Relaxed structures from a DFT study of interstitial H in amorphous In-Ga-Mg oxide (In:Ga:Mg = 1:1:1)

They can include metastable forms and reference structures, such as a clean host or a free molecule. Learned potentials proposed many of the starting structures, and made any amorphous part.

A periodic cell (Ga22HIn22Mg22O88, charge +1), relaxed in r2SCAN:
155
Lattice="12.3275 0 0 0 12.3275 0 0 0 12.3275" pbc="T T T"
O 11.225 3.618 0.128
In 1.067 3.379 0.226
Mg 3.238 9.097 0.358
Mg 7.678 1.504 0.567
O 6.548 10.005 0.696
O 5.875 2.565 0.798
In 4.162 3.843 0.784
In 11.283 5.675 0.864
O 4.401 7.607 0.894
In 6.557 7.86 0.87
O 3.773 12.242 0.943
Mg 2.432 6.556 0.973
O 11.045 1.029 1.212
O 0.986 5.222 1.266
O 8.627 7.805 1.326
Ga 10.183 8.736 1.306
Mg 2.146 0.866 1.4
O 7.111 5.379 1.433
O 11.504 10.174 1.539
O 2.57 2.779 1.799
In 9.955 11.736 1.805
Mg 10.371 3.108 1.918
O 11.493 7.49 1.857
O 7.833 0.105 2.12
O 8.513 2.541 2.07
O 2.702 9.714 2.311
Ga 7.246 10.721 2.253
In 6.781 3.655 2.484
O 9.982 5.072 2.472
O 12.27 3.126 2.635
Mg 4.105 11.289 2.647
Mg 8.354 6.401 2.656
O 8.989 10.043 2.731
O 4.744 4.239 2.774
Mg 0.719 10.351 2.929
O 1.242 12.309 2.896
O 2.77 6.475 2.984
O 6.342 7.431 2.971
In 1.363 4.57 3.284
Mg 4.789 6.162 3.303
Mg 3.758 2.54 3.432
O 5.844 10.465 3.379
In 12.023 1.31 3.452
Ga 2.654 8.273 3.524
Ga 11.775 7.296 3.672
O 3.98 0.587 3.837
O 10.203 0.312 3.881
In 8.315 1.394 3.931
O 0.84 8.455 4.009
Ga 5.809 8.767 4.095
O 10.064 7.877 4.228
Ga 10.086 4.821 4.349
O 12.027 5.584 4.343
Ga 9.921 9.722 4.316
O 6.796 2.897 4.408
O 11.616 10.465 4.418
O 10.036 2.953 4.475
O 8.317 5.617 4.521
O 2.563 3.519 4.614
O 4.077 8.483 4.685
Mg 2.114 0.095 4.772
O 5.268 5.86 5.262
O 1.99 10.519 5.272
O 7.216 0.337 5.423
O 0.201 0.787 5.449
O 6.971 8.6 5.548
In 5.016 0.458 5.717
Ga 0.417 9.66 5.739
O 9.271 10.765 5.67
Ga 10.928 12.033 5.7
In 6.921 4.438 5.863
In 3.657 4.687 5.946
In 8.681 7.26 5.868
Mg 7.154 10.676 5.972
O 3.017 0.93 6.313
O 10.304 5.188 6.329
O 1.955 5.657 6.343
O 5.181 10.775 6.269
Mg 0.038 5.152 6.381
In 10.393 2.829 6.536
Mg 5.665 7.365 6.596
In 3.429 9.815 6.578
O 0.598 8.236 6.858
O 9.979 8.451 6.94
O 9.954 0.82 6.975
O 0.005 3.29 7.016
O 5.183 3.77 6.973
O 11.733 10.761 6.982
Mg 7.744 1.312 7.115
In 1.382 1.792 7.121
O 8.354 3.293 7.121
O 7.426 6.121 7.231
O 3.635 7.792 7.299
Ga 1.786 7.01 7.535
Ga 9.631 10.159 7.476
O 5.739 1.083 7.607
O 7.814 10.468 7.796
Mg 11.383 7.763 8.109
In 9.174 5.144 8.212
O 0.033 6.025 8.165
Ga 4.76 2.522 8.253
O 2.452 10.298 8.423
O 5.986 8.049 8.536
O 2.983 2.909 8.583
O 0.849 0.617 8.837
In 0.384 10.853 8.921
Mg 9.921 0.562 8.992
O 8.071 1.223 9.091
O 9.749 6.988 9.111
Ga 4.076 7.561 9.091
Ga 6.96 9.509 9.079
O 10.271 10.934 9.084
Mg 6.565 6.26 9.274
O 10.576 4.046 9.447
O 2.245 6.806 9.364
Mg 6.142 0.365 9.457
Ga 12.238 4.904 9.599
O 4.656 5.84 9.566
O 0.039 8.844 9.634
O 7.659 4.656 9.68
Ga 7.481 2.797 9.845
O 5.691 2.464 9.9
O 5.878 10.75 9.941
In 3.727 10.589 10.02
O 3.928 0.331 10.12
In 2.176 1.589 10.124
Mg 3.138 4.509 10.127
O 1.169 3.859 10.428
Ga 1.067 7.586 10.536
O 8.176 9.581 10.503
O 10.708 1.408 10.56
O 4.002 8.567 10.644
Ga 10.3 7.15 10.796
Ga 9.993 10.324 10.84
O 12.053 6.304 10.942
Ga 10.23 3.106 11.006
O 11.832 11.192 11.139
O 6.607 6.766 11.334
O 6.732 0.348 11.549
O 3.382 2.732 11.475
O 8.413 2.966 11.526
Mg 4.638 6.732 11.458
Ga 7.281 10.891 11.557
O 10.617 8.741 11.729
O 2.341 10.624 11.746
Ga 11.708 0.568 11.839
In 7.782 5.097 11.844
In 4.795 1.128 11.906
O 9.664 5.846 11.883
O 1.094 1.274 12.036
O 3.357 5.368 12.009
O 1.539 8.076 12.248
Mg 0.301 9.722 12.171
O 9.121 11.314 12.172
H 2.756 11.363 12.272

A periodic cell (Ga22In22Mg22O88), relaxed in r2SCAN:
154
Lattice="12.3275 0 0 0 12.3275 0 0 0 12.3275" pbc="T T T"
O 11.238 3.57 0.211
In 1.098 3.273 0.378
Mg 3.174 9.155 0.499
Mg 7.684 1.552 0.588
O 6.584 10.005 0.723
O 5.913 2.682 0.802
In 4.198 3.97 0.835
In 11.307 5.652 0.876
O 4.442 7.7 0.924
In 6.595 7.85 0.871
Mg 2.145 12.264 0.876
Mg 2.407 6.561 1.006
O 4.057 -0.001 1.072
O 11.117 0.96 1.228
O 0.979 5.216 1.27
O 8.669 7.81 1.319
Ga 10.224 8.72 1.296
O 7.175 5.403 1.417
O 11.515 10.152 1.528
In 9.963 11.713 1.817
O 2.602 3.044 1.887
O 11.51 7.476 1.878
O 7.872 0.138 2.137
O 8.537 2.571 2.08
Mg 10.393 3.152 2.074
Ga 7.28 10.759 2.247
O 2.776 9.707 2.437
In 6.822 3.717 2.525
O 10.02 5.114 2.534
O 12.319 3.082 2.664
Mg 8.394 6.426 2.679
Mg 4.197 11.353 2.725
O 8.991 10.046 2.773
O 1.355 12.129 2.756
O 4.812 4.309 2.853
Mg 0.723 10.222 2.922
O 2.763 6.451 3.01
O 6.461 7.392 2.97
In 12.183 1.17 3.27
In 1.458 4.523 3.29
Mg 3.766 2.53 3.4
O 5.91 10.512 3.423
Mg 4.79 6.236 3.463
Ga 2.696 8.252 3.623
Ga 11.793 7.243 3.69
O 10.279 0.331 3.866
In 8.373 1.434 3.949
O 3.986 0.618 3.958
O 0.856 8.411 4.011
Ga 5.919 8.778 4.001
O 10.087 7.849 4.281
Ga 9.933 9.69 4.344
O 6.854 2.926 4.442
O 10.014 2.984 4.447
Ga 10.105 4.859 4.416
O 12.095 5.549 4.366
O 11.636 10.426 4.416
O 8.334 5.647 4.569
O 4.27 8.2 4.579
O 2.62 3.437 4.721
Mg 2.147 12.287 4.709
O 0.316 0.72 5.328
O 2.046 10.376 5.277
O 7.246 0.351 5.434
O 5.281 5.867 5.418
O 6.971 8.655 5.534
In 5.072 0.458 5.745
Ga 0.428 9.616 5.75
O 9.29 10.774 5.674
Ga 10.995 12.031 5.66
In 6.948 4.467 5.921
In 8.589 7.303 5.921
Mg 7.151 10.688 5.95
In 3.688 4.632 6.044
O 5.161 10.734 6.247
Mg 0.132 5.12 6.402
O 10.389 5.106 6.356
O 2.042 5.718 6.397
Mg 5.256 7.71 6.404
O 2.984 0.408 6.501
In 10.454 2.825 6.493
O 0.479 8.167 6.83
O 0.101 3.216 6.93
In 3.283 10.423 6.943
O 10.03 0.819 6.953
O 5.238 3.687 7.002
O 9.908 8.472 7.002
O 11.796 10.789 6.973
Mg 7.765 1.314 7.13
In 1.42 1.661 7.08
O 8.403 3.262 7.133
O 7.552 6.07 7.306
O 3.473 8.125 7.355
Ga 1.785 7.102 7.547
Ga 9.573 10.191 7.485
O 5.741 1.038 7.649
O 7.759 10.541 7.801
Mg 11.342 7.726 8.121
In 9.227 5.1 8.238
O 0.042 5.987 8.188
Ga 4.782 2.492 8.307
O 5.934 8.108 8.45
O 2.976 2.834 8.466
O 2.332 10.439 8.745
O 0.766 0.685 8.864
Mg 9.96 0.61 8.98
In 0.268 10.903 8.997
O 8.091 1.221 9.096
O 9.763 6.951 9.141
Ga 4.057 7.686 9.08
Ga 6.871 9.57 9.068
O 10.245 10.959 9.075
Mg 6.55 6.287 9.162
O 2.239 6.835 9.379
Mg 6.157 0.363 9.512
O 10.61 4.021 9.493
O 4.634 5.938 9.532
Ga 12.267 4.894 9.638
O 0.005 8.823 9.641
O 7.634 4.654 9.681
O 5.712 2.451 9.931
Ga 7.508 2.797 9.856
O 5.804 10.777 10.006
In 2.134 1.703 10.12
O 3.878 0.414 10.203
Mg 3.124 4.644 10.205
In 3.595 10.701 10.383
O 1.197 3.846 10.471
O 8.129 9.63 10.473
O 10.678 1.42 10.595
Ga 1.064 7.602 10.56
O 3.965 8.636 10.672
Ga 10.321 7.122 10.816
Ga 9.939 10.315 10.84
O 12.072 6.293 10.972
Ga 10.241 3.126 11.076
O 11.775 11.189 11.124
O 6.614 6.81 11.305
O 3.388 2.835 11.506
O 8.417 2.977 11.534
Mg 4.642 6.861 11.457
O 6.744 0.39 11.568
Ga 7.247 10.919 11.573
O 10.596 8.737 11.714
Ga 11.704 0.567 11.823
In 7.765 5.119 11.812
In 4.808 1.249 11.945
O 9.685 5.798 11.887
O 1.115 1.224 12.019
O 3.408 5.477 12.027
O 2.167 10.675 12.003
Mg 0.322 9.738 12.139
O 9.108 11.297 12.196
O 1.527 8.058 12.286

A periodic cell (Ga22In22Mg22O88), relaxed in HSE06:
154
Lattice="12.3275 0 0 0 12.3275 0 0 0 12.3275" pbc="T T T"
O 11.223 3.562 0.221
In 1.072 3.265 0.378
Mg 3.168 9.152 0.506
Mg 7.68 1.559 0.587
O 6.607 10.015 0.717
O 5.901 2.669 0.809
In 4.188 3.955 0.834
In 11.291 5.638 0.897
O 4.46 7.727 0.914
In 6.601 7.871 0.87
Mg 2.142 12.264 0.878
Mg 2.382 6.551 0.996
O 4.045 0.017 1.092
O 11.138 0.918 1.22
O 0.96 5.203 1.27
O 8.664 7.828 1.35
Ga 10.236 8.7 1.283
O 7.202 5.378 1.42
O 11.503 10.137 1.53
In 9.951 11.708 1.805
O 2.584 3.044 1.865
O 11.505 7.458 1.884
O 7.872 0.143 2.131
O 8.537 2.563 2.081
Mg 10.383 3.157 2.104
Ga 7.273 10.771 2.251
O 2.767 9.707 2.437
In 6.816 3.702 2.513
O 10.021 5.113 2.551
O 12.311 3.058 2.671
Mg 8.386 6.419 2.681
Mg 4.178 11.359 2.732
O 4.812 4.296 2.835
O 8.978 10.075 2.789
O 1.353 12.126 2.759
Mg 0.72 10.221 2.927
O 2.763 6.454 2.988
O 6.449 7.39 2.956
In 12.175 1.149 3.266
In 1.435 4.516 3.276
Mg 3.737 2.525 3.379
Mg 4.791 6.229 3.435
O 5.892 10.501 3.403
Ga 2.693 8.245 3.608
Ga 11.788 7.251 3.7
O 10.275 0.333 3.864
In 8.377 1.438 3.947
O 3.981 0.627 3.968
O 0.858 8.412 4.007
Ga 5.909 8.772 3.992
O 10.102 7.875 4.301
Ga 9.936 9.711 4.338
O 6.892 2.958 4.436
Ga 10.108 4.865 4.434
O 12.096 5.553 4.367
O 11.642 10.431 4.424
O 10.009 2.99 4.452
O 8.357 5.678 4.59
O 4.262 8.2 4.569
O 2.624 3.473 4.683
Mg 2.136 12.282 4.718
O 0.312 0.716 5.323
O 2.046 10.376 5.289
O 7.238 0.363 5.428
O 5.288 5.871 5.396
O 6.96 8.66 5.524
In 5.06 0.449 5.747
O 9.303 10.775 5.688
Ga 11 12.031 5.67
Ga 0.429 9.618 5.755
In 6.955 4.478 5.919
In 8.575 7.326 5.929
In 3.695 4.649 5.998
Mg 7.144 10.697 5.957
O 5.153 10.742 6.253
Mg 0.149 5.091 6.414
O 10.408 5.075 6.37
O 2.053 5.701 6.413
Mg 5.246 7.711 6.392
O 2.973 0.408 6.497
In 10.455 2.819 6.486
O 0.485 8.16 6.824
O 0.103 3.185 6.922
In 3.281 10.419 6.941
O 10.043 0.826 6.958
O 5.224 3.71 6.983
O 9.894 8.465 7.022
O 11.813 10.79 6.978
Mg 7.747 1.336 7.124
In 1.41 1.635 7.103
O 8.407 3.27 7.13
O 7.563 6.067 7.303
O 3.48 8.122 7.356
Ga 1.789 7.095 7.543
Ga 9.563 10.184 7.492
O 5.727 1.053 7.633
O 7.752 10.522 7.796
Mg 11.349 7.711 8.108
In 9.232 5.093 8.237
O 0.059 5.974 8.19
Ga 4.779 2.513 8.288
O 2.973 2.801 8.468
O 5.937 8.1 8.457
O 2.343 10.452 8.741
O 0.793 0.671 8.887
Mg 9.937 0.605 8.978
In 0.274 10.898 8.992
O 8.078 1.235 9.087
O 9.789 6.926 9.138
Ga 4.06 7.679 9.08
Ga 6.86 9.573 9.071
O 10.241 10.96 9.071
Mg 6.546 6.279 9.163
O 2.242 6.853 9.373
Mg 6.133 0.379 9.507
O 10.615 4.03 9.515
Ga 12.275 4.894 9.648
O 4.634 5.938 9.552
O 0.007 8.824 9.629
O 7.645 4.663 9.689
O 5.71 2.462 9.905
Ga 7.5 2.805 9.86
O 5.801 10.789 9.999
In 2.158 1.698 10.13
O 3.882 0.401 10.235
Mg 3.137 4.637 10.24
In 3.594 10.694 10.382
O 1.207 3.852 10.489
Ga 1.065 7.61 10.549
O 8.124 9.647 10.465
O 10.675 1.411 10.591
O 3.971 8.641 10.66
Ga 10.347 7.116 10.807
Ga 9.941 10.313 10.834
O 12.085 6.296 10.968
Ga 10.239 3.113 11.078
O 11.784 11.179 11.114
O 6.618 6.809 11.328
O 3.415 2.832 11.497
O 8.415 2.986 11.53
Mg 4.646 6.87 11.466
O 6.741 0.398 11.566
Ga 7.255 10.932 11.568
O 10.587 8.733 11.705
Ga 11.709 0.556 11.809
In 7.786 5.139 11.814
O 9.694 5.827 11.905
O 1.115 1.228 12.012
In 4.81 1.235 11.962
O 3.423 5.479 12.049
O 2.178 10.675 12.008
Mg 0.329 9.745 12.147
O 9.115 11.304 12.182
O 1.528 8.061 12.276

A periodic cell (Ga22HIn22Mg22O88, charge +1), relaxed in r2SCAN:
155
Lattice="12.3275 0 0 0 12.3275 0 0 0 12.3275" pbc="T T T"
H 2.798 11.378 0.101
In 1.089 3.395 0.229
O 11.24 3.604 0.164
Mg 3.243 9.079 0.456
Mg 7.68 1.531 0.582
O 6.551 9.983 0.695
O 5.874 2.594 0.825
In 4.185 3.903 0.794
In 6.592 7.821 0.847
In 11.292 5.67 0.885
O 4.425 7.594 0.91
Mg 2.43 6.549 0.982
O 3.799 12.295 0.991
O 11.066 1.01 1.254
O 0.995 5.214 1.269
O 8.664 7.804 1.31
Ga 10.21 8.729 1.313
Mg 2.161 0.91 1.433
O 7.165 5.395 1.39
O 11.51 10.169 1.562
O 2.611 2.821 1.824
In 9.956 11.727 1.831
O 11.513 7.486 1.876
Mg 10.39 3.128 1.978
O 7.848 0.127 2.12
O 8.521 2.568 2.077
Ga 7.252 10.748 2.223
O 2.736 9.707 2.384
In 6.804 3.716 2.495
O 10.011 5.087 2.513
O 12.313 3.111 2.658
Mg 8.385 6.416 2.667
Mg 4.096 11.324 2.682
O 4.769 4.323 2.786
O 8.97 10.048 2.757
O 6.444 7.4 2.949
Mg 0.724 10.326 2.949
O 1.263 12.286 2.893
O 2.723 6.455 2.997
In 1.404 4.564 3.306
Mg 3.819 2.599 3.44
Mg 4.765 6.252 3.415
O 5.84 10.51 3.351
In 12.032 1.291 3.454
Ga 2.659 8.257 3.591
Ga 11.775 7.275 3.695
O 10.208 0.307 3.904
O 3.956 0.641 3.901
In 8.33 1.43 3.936
O 0.836 8.445 4.016
Ga 5.89 8.793 3.977
O 10.06 7.863 4.257
Ga 9.908 9.705 4.335
O 6.786 2.917 4.406
Ga 10.103 4.826 4.394
O 12.067 5.574 4.365
O 11.607 10.452 4.428
O 10.051 2.942 4.455
O 8.332 5.618 4.547
O 4.237 8.21 4.55
O 2.604 3.488 4.675
Mg 2.101 0.042 4.755
O 2.001 10.437 5.25
O 7.23 0.343 5.421
O 0.239 0.746 5.441
O 5.274 5.858 5.375
O 6.954 8.656 5.505
In 5.061 0.465 5.71
Ga 0.402 9.629 5.739
O 9.271 10.763 5.689
Ga 10.937 12.013 5.71
In 6.934 4.449 5.903
In 8.574 7.293 5.889
In 3.675 4.659 6.031
Mg 7.152 10.681 5.97
O 5.154 10.74 6.205
O 10.376 5.085 6.343
Mg 0.109 5.126 6.402
O 2.018 5.72 6.381
Mg 5.273 7.684 6.375
O 2.988 0.479 6.49
In 10.445 2.814 6.524
O 0.483 8.187 6.824
In 3.284 10.364 6.867
O 9.988 0.812 6.99
O 0.091 3.234 6.969
O 5.205 3.663 6.966
O 9.899 8.446 6.983
O 11.745 10.758 6.997
Mg 7.775 1.294 7.127
In 1.411 1.686 7.136
O 8.38 3.25 7.113
O 7.539 6.059 7.277
O 3.494 8.101 7.324
Ga 1.78 7.111 7.526
Ga 9.6 10.165 7.497
O 5.746 1.02 7.631
O 7.784 10.51 7.811
Mg 11.336 7.726 8.104
In 9.22 5.107 8.218
O 0.033 6.003 8.175
Ga 4.783 2.466 8.287
O 5.945 8.074 8.434
O 2.985 2.828 8.523
O 2.339 10.407 8.679
O 0.78 0.65 8.888
Mg 9.946 0.586 9.012
In 0.271 10.882 9.002
O 8.085 1.211 9.105
Mg 6.547 6.253 9.137
O 9.764 6.951 9.139
Ga 4.067 7.631 9.051
Ga 6.929 9.501 9.065
O 10.258 10.944 9.107
O 2.241 6.858 9.35
Mg 6.187 0.344 9.487
O 10.6 4.009 9.469
O 4.629 5.88 9.497
Ga 12.249 4.901 9.612
O 12.319 8.82 9.625
O 7.641 4.643 9.663
Ga 7.5 2.792 9.846
O 5.707 2.435 9.922
O 5.867 10.744 9.965
In 2.159 1.607 10.142
Mg 3.138 4.551 10.124
O 3.915 0.348 10.169
In 3.724 10.614 10.202
O 1.194 3.852 10.419
Ga 1.06 7.605 10.537
O 8.164 9.577 10.485
O 10.696 1.394 10.615
O 4.014 8.578 10.654
Ga 10.334 7.137 10.809
Ga 9.976 10.299 10.859
Ga 10.237 3.104 11.046
O 12.083 6.29 10.965
O 11.84 11.188 11.169
O 6.604 6.784 11.281
Mg 4.64 6.769 11.427
O 3.387 2.77 11.479
O 8.414 2.968 11.529
O 6.735 0.343 11.575
Ga 7.278 10.879 11.562
O 10.635 8.736 11.739
In 7.788 5.12 11.788
Ga 11.723 0.568 11.877
In 4.806 1.175 11.92
O 9.689 5.824 11.883
O 2.363 10.639 11.907
O 3.366 5.399 11.987
O 1.106 1.287 12.067
Mg 0.318 9.729 12.217
O 9.118 11.276 12.2
O 1.548 8.087 12.255

A periodic cell (Ga22HIn22Mg22O88, charge +1), relaxed in HSE06:
155
Lattice="12.3275 0 0 0 12.3275 0 0 0 12.3275" pbc="T T T"
In 1.063 3.38 0.229
O 11.225 3.613 0.157
Mg 3.23 9.093 0.376
Mg 7.678 1.508 0.578
O 6.577 10.004 0.704
O 5.868 2.548 0.82
In 4.158 3.823 0.802
In 11.277 5.664 0.904
O 4.407 7.621 0.896
In 6.554 7.868 0.889
Mg 2.429 6.547 0.983
O 3.772 12.243 0.966
O 11.072 1.001 1.223
O 0.979 5.21 1.285
Ga 10.181 8.725 1.322
Mg 2.139 0.861 1.399
O 7.132 5.349 1.447
O 8.617 7.811 1.367
O 11.496 10.164 1.557
O 2.553 2.77 1.794
In 9.949 11.739 1.804
O 11.48 7.478 1.885
Mg 10.372 3.109 1.957
O 7.842 0.105 2.131
O 8.518 2.531 2.08
O 2.7 9.718 2.325
Ga 7.249 10.728 2.265
In 6.778 3.635 2.486
O 9.988 5.065 2.503
O 12.255 3.112 2.687
Mg 8.351 6.382 2.666
O 8.993 10.059 2.746
Mg 4.096 11.295 2.669
O 4.749 4.223 2.776
Mg 0.719 10.349 2.94
O 1.256 12.305 2.907
O 2.773 6.486 2.987
O 6.322 7.425 2.975
In 1.332 4.571 3.297
Mg 4.787 6.149 3.305
Mg 3.729 2.539 3.434
O 5.841 10.455 3.373
In 12.031 1.281 3.456
Ga 2.657 8.276 3.53
Ga 11.776 7.313 3.7
O 10.206 0.318 3.889
O 3.99 0.596 3.858
In 8.328 1.406 3.946
O 0.846 8.466 4.018
Ga 5.8 8.763 4.1
O 10.088 7.915 4.273
Ga 9.936 9.755 4.321
O 6.843 2.935 4.417
Ga 10.088 4.827 4.383
O 12.029 5.598 4.365
O 11.632 10.48 4.439
O 10.011 2.964 4.504
O 2.571 3.566 4.596
O 8.345 5.658 4.554
O 4.072 8.497 4.692
Mg 2.117 0.093 4.789
O 5.274 5.869 5.269
O 2.003 10.525 5.312
O 7.213 0.358 5.432
O 0.203 0.781 5.455
O 6.96 8.61 5.554
In 5.007 0.462 5.735
O 9.287 10.774 5.691
Ga 10.936 12.042 5.724
Ga 0.427 9.672 5.758
In 6.932 4.454 5.879
In 3.664 4.706 5.932
In 8.667 7.299 5.88
Mg 7.149 10.694 5.988
O 3.008 0.972 6.303
O 5.174 10.791 6.276
Mg 0.054 5.128 6.414
O 10.324 5.149 6.362
O 1.968 5.644 6.384
In 10.388 2.835 6.549
Mg 5.674 7.367 6.613
In 3.441 9.816 6.599
O 0.599 8.236 6.863
O 9.967 0.833 6.994
O 0.007 3.261 7.025
O 5.174 3.782 6.962
O 9.959 8.449 6.984
O 11.744 10.765 7.004
Mg 7.732 1.333 7.127
In 1.369 1.768 7.147
O 8.352 3.307 7.146
O 7.44 6.128 7.237
O 3.646 7.803 7.312
Ga 1.787 7.015 7.545
Ga 9.628 10.164 7.495
O 5.728 1.095 7.613
O 7.812 10.458 7.799
Mg 11.386 7.756 8.116
In 9.183 5.152 8.228
O 0.045 6.022 8.183
Ga 4.766 2.545 8.253
O 2.472 10.31 8.444
O 2.994 2.894 8.619
O 5.996 8.044 8.556
O 0.885 0.601 8.864
In 0.398 10.848 8.929
Mg 9.907 0.566 9.007
O 8.066 1.237 9.099
O 9.771 6.973 9.135
Ga 4.078 7.56 9.104
Ga 6.958 9.517 9.09
O 10.267 10.944 9.096
Mg 6.56 6.26 9.302
O 2.246 6.843 9.367
Mg 6.131 0.384 9.47
O 10.585 4.062 9.485
Ga 12.247 4.916 9.627
O 4.652 5.843 9.592
O 0.038 8.853 9.641
O 7.674 4.674 9.7
O 5.701 2.483 9.89
Ga 7.486 2.814 9.853
O 5.882 10.762 9.945
In 3.74 10.587 10.04
In 2.211 1.573 10.142
O 3.948 0.321 10.157
Mg 3.161 4.48 10.165
O 1.183 3.881 10.46
Ga 1.069 7.602 10.542
O 8.178 9.599 10.505
O 10.707 1.408 10.573
O 4.013 8.572 10.648
Ga 10.323 7.147 10.814
Ga 9.998 10.327 10.848
Ga 10.236 3.104 11.027
O 12.066 6.316 10.958
O 11.843 11.188 11.149
O 6.608 6.761 11.369
O 3.407 2.716 11.49
O 8.416 2.981 11.533
Mg 4.639 6.734 11.477
O 6.732 0.35 11.564
Ga 7.292 10.899 11.566
O 10.607 8.745 11.744
Ga 11.717 0.564 11.84
O 2.37 10.628 11.764
In 4.802 1.11 11.94
In 7.805 5.114 11.86
O 9.678 5.868 11.92
O 1.097 1.285 12.032
O 3.375 5.357 12.04
Mg 0.288 9.719 12.195
O 9.13 11.322 12.174
O 1.537 8.082 12.257
H 2.787 11.355 12.297

A periodic cell (Ga22HIn22Mg22O88, charge +1), relaxed in r2SCAN:
155
Lattice="12.3275 0 0 0 12.3275 0 0 0 12.3275" pbc="T T T"
O 11.251 3.585 0.168
In 1.104 3.291 0.335
Mg 3.184 9.174 0.434
Mg 7.688 1.544 0.583
O 6.58 10.063 0.747
O 5.915 2.68 0.782
In 4.178 3.928 0.847
In 11.306 5.655 0.868
O 4.438 7.719 0.93
In 6.583 7.929 0.899
Mg 2.128 12.245 0.851
Mg 2.405 6.571 1.035
O 4.019 0.063 1.167
O 11.09 0.99 1.212
O 0.974 5.223 1.295
O 8.658 7.822 1.325
Ga 10.224 8.728 1.283
O 7.1 5.402 1.486
O 11.509 10.164 1.507
In 9.956 11.72 1.801
O 2.551 3.029 1.892
O 11.512 7.482 1.857
Mg 10.386 3.122 1.985
O 8.534 2.56 2.083
O 7.861 0.139 2.158
Ga 7.258 10.764 2.309
O 2.748 9.709 2.393
In 6.806 3.661 2.538
O 9.988 5.094 2.483
O 12.254 3.088 2.69
Mg 8.363 6.436 2.675
O 8.992 10.063 2.776
Mg 4.149 11.325 2.769
O 1.348 12.135 2.768
O 4.781 4.215 2.874
Mg 0.717 10.222 2.905
O 2.836 6.46 3.026
O 6.387 7.467 2.995
In 12.179 1.17 3.263
In 1.414 4.474 3.29
Mg 4.858 6.165 3.314
Mg 3.707 2.46 3.393
O 5.893 10.503 3.484
Ga 2.704 8.252 3.585
Ga 11.797 7.257 3.663
O 10.291 0.336 3.876
In 8.385 1.413 3.955
O 0.868 8.403 4.027
O 3.934 0.581 4.061
Ga 5.858 8.773 4.143
O 10.096 7.865 4.24
O 12.045 5.551 4.343
Ga 9.953 9.713 4.333
Ga 10.081 4.849 4.353
O 11.661 10.438 4.417
O 6.842 2.875 4.46
O 9.964 2.998 4.502
O 8.31 5.636 4.531
O 2.567 3.375 4.735
O 4.132 8.48 4.745
Mg 2.104 12.301 4.768
O 5.304 5.883 5.278
O 2.043 10.434 5.3
O 0.317 0.791 5.363
O 7.279 0.326 5.461
O 7.03 8.593 5.584
In 5.132 0.411 5.747
O 9.318 10.777 5.681
Ga 10.993 12.062 5.674
Ga 0.441 9.634 5.762
In 6.944 4.457 5.878
In 3.678 4.704 5.9
In 8.753 7.243 5.907
Mg 7.206 10.651 5.978
O 10.281 5.271 6.342
O 1.967 5.653 6.338
O 5.228 10.75 6.334
Mg 0.027 5.202 6.366
In 10.36 2.865 6.534
O 2.937 0.562 6.595
Mg 5.735 7.354 6.639
In 3.482 9.754 6.616
O 0.649 8.25 6.924
O 10.015 0.842 6.967
O 12.293 3.344 6.98
O 5.195 3.821 6.984
O 10.043 8.478 6.954
O 11.805 10.808 6.968
Mg 7.744 1.338 7.141
In 1.323 1.864 7.085
O 8.357 3.319 7.168
O 7.442 6.145 7.264
H 2.854 12.263 7.347
O 3.625 7.77 7.355
Ga 9.63 10.172 7.481
O 5.709 1.126 7.616
Ga 1.796 6.963 7.58
O 7.817 10.48 7.812
O 0.05 6.031 8.179
Mg 11.425 7.795 8.162
Ga 4.772 2.604 8.274
In 9.181 5.169 8.256
O 2.528 10.538 8.404
O 2.949 2.878 8.469
O 5.984 8.083 8.572
O 0.849 0.687 8.81
In 0.399 10.907 8.924
Mg 9.922 0.58 8.987
O 8.061 1.236 9.099
O 9.768 7.021 9.127
Ga 4.097 7.585 9.134
Ga 6.91 9.583 9.106
O 10.28 10.943 9.066
Mg 6.59 6.305 9.335
O 2.263 6.725 9.419
Mg 6.078 0.406 9.504
O 10.593 4.074 9.469
Ga 12.261 4.915 9.627
O 4.689 5.881 9.632
O 7.666 4.684 9.719
O 0.153 8.885 9.686
O 5.689 2.511 9.9
Ga 7.491 2.817 9.868
O 5.814 10.792 9.993
In 2.161 1.696 10.12
O 3.904 0.412 10.189
Mg 3.113 4.651 10.223
In 3.606 10.675 10.207
O 10.695 1.449 10.547
O 1.186 3.862 10.461
O 8.14 9.648 10.521
Ga 1.12 7.573 10.588
O 3.922 8.613 10.655
Ga 10.295 7.138 10.822
Ga 9.959 10.351 10.836
Ga 10.239 3.146 11.036
O 12.06 6.32 10.952
O 11.789 11.222 11.098
O 6.63 6.81 11.378
O 3.371 2.818 11.519
O 8.423 2.986 11.541
Mg 4.652 6.824 11.52
O 6.722 0.415 11.562
Ga 7.257 10.958 11.587
O 10.6 8.755 11.699
Ga 11.689 0.589 11.804
In 7.763 5.106 11.898
O 9.675 5.809 11.888
O 2.208 10.694 11.895
O 1.107 1.229 12.004
In 4.786 1.213 11.978
O 3.391 5.46 12.073
Mg 0.333 9.744 12.061
O 9.118 11.37 12.17
O 1.536 8.06 12.308
